Compound; System; Method; Remark; Gallium-71 quadrupolar coupling C_Q [MHz]
amorphous InGaZnO4; "Ga atom (bonded to 4 O; 3.90 Å from the defect) at interstitial H (charge -1; as H on metal; nearest metals Ga at 1.6 Å, Zn at 2.0 Å, Ga at 2.8 Å, In at 3.0 Å and Ga at 3.3 Å)"; HSE06 on r2SCAN geometries; "such values missed their lab check; a learned potential made the glass; usually not the lowest form at this charge; includes a lasting rearrangement of the glass"; -11.5
Ga2O3 with an amorphous structure; "Ga atom (bonded to 4 O; 3.05 Å from the defect) at interstitial H (charge -1; as a hydroxyl; nearest metals Ga at 2.5 Å, Ga at 2.6 Å, Ga at 2.6 Å, Ga at 2.7 Å and Ga at 3.0 Å)"; HSE06 on r2SCAN geometries; "such values missed their lab check; a learned potential made the glass; metals trap two of the electrons, and in HSE06 such forms are almost never as stable as charge +1"; -17.5
amorphous InGaO_x (In/Ga = 1/5); Ga atom (bonded to 5 O at 1.81 to 2.22 Å), pristine structure from quench run 2; LAK on r2SCAN geometries; "such values missed their lab check; a learned potential made the glass"; 26.0
a-InGaZnO (In:Ga:Zn = 3:1:1); Ga atom (bonded to 5 O at 1.84 to 2.13 Å), pristine structure from quench run 1; LAK on r2SCAN geometries; "such values missed their lab check; a learned potential made the glass"; -15.1
a-InGaZnO (In:Ga:Zn = 1:1:4); Ga atom (bonded to 4 O at 1.79 to 1.90 Å), pristine structure from quench run 4; LAK on r2SCAN geometries; "such values missed their lab check; a learned potential made the glass; the sign means little, as η is near 1"; 14.4
amorphous GaZnO_x (Ga/Zn = 1/2); "Ga atom (bonded to 4 O; 3.57 Å from the defect) at an O vacancy (charge 0; the missing O was bonded to 2 Ga and 2 Zn; nearest metals Ga at 1.6 Å, Ga at 1.7 Å, Zn at 2.6 Å, Zn at 2.8 Å and Zn at 3.3 Å)"; HSE06 on r2SCAN geometries; "such values missed their lab check; a learned potential made the glass; includes a lasting rearrangement of the glass"; 19.1
a-InGaZnO (In:Ga:Zn = 1:2:1); Ga atom (bonded to 4 O at 1.82 to 1.87 Å), pristine structure from quench run 2; HSE06 on r2SCAN geometries; "such values missed their lab check; a learned potential made the glass"; -13.6
amorphous GaZnO_x (Ga/Zn = 1/1); "Ga atom (bonded to 3 O and 1 H; to 4 O without the defect; 1.64 Å from the defect) at an O vacancy holding two H (charge +2; as one H on metal and a hydroxyl; the missing O was bonded to 2 Ga and 1 Zn; nearest metals Ga at 1.7 Å, Ga at 2.1 Å, Zn at 2.2 Å, Zn at 3.3 Å and Zn at 3.5 Å)"; HSE06 on r2SCAN geometries; "such values missed their lab check; a learned potential made the glass"; 19.0